- Ge4 Ni1 Pd2 Ru1 in Pm, No. 6: MACE-MPA-0 (machine-learned potential) (remark: without LO-TO splitting) highest-frequency Γ mode without LO–TO splitting 228 1/cm
- La3TiAl2O9 in P4/mmm, +2% biaxial strain in the (001) plane: AM05+U density of states N(E) averaged over approximately EF ± 0.4 eV 0.189 states/eV per atom, spin polarization around the Fermi energy 60.24 %, maximum local spin moment 0.641 μ_B
- Ga2 In1 N3 in P6₃mc, No. 186: LDA computed minimum vertical band gap 0.643 eV
- La2 O6 Ru1 V1 in P4/mmm, No. 123: PET-OMat-S (machine-learned potential) (remark: not the ground state) softest optical mode frequency at q = 0 (negative if unstable) -120.3 1/cm
- Fe2 Pt1 in P3̄m1, No. 164: GGA-PBEsol mass density 13.07 g/cc, nearest-neighbor distance averaged over all atoms 2.587 Å, a 2.653 Å, c lattice constant 6.392 Å, mean distance between the platinum site and the 12 closest atoms 2.656 Å
- Ba4 O10 Pt1 Ti2 in Cmce, No. 64, uniaxially strained by +1% along [010]: GGA-PBEsol longest O–X distance (X = first-shell neighbor) 2.040 Å, mean transverse normal strain -0.323 %
- ordered GeS₀.₅Se₀.₅ in R3̄m, No. 166: GGA-PBE single-crystal elastic constant C44 62.97 GPa, Hill-averaged Poisson ratio 0.194, longitudinal wave velocity of the polycrystalline aggregate 5.002 km s⁻¹, vt (polycrystal) 3.082 km s⁻¹, elastic Debye temperature θD 364.3 K
- Ba1 Ga2 O6 Zr1 in R32, No. 155: GGA-PBEsol computed minimum vertical band gap 2.642 eV